Computed values

Task: estimate the TM result for Ca1 Pd3 Sc2 (P4/mmm, No. 123).
Answer: atomic volume 19.0 Å³ per atom

Q: What does HSE give for Ga5 In1 Sb7 Sc1 (R3m, No. 160)?
A: The calculated direct band gap is 0.678 eV.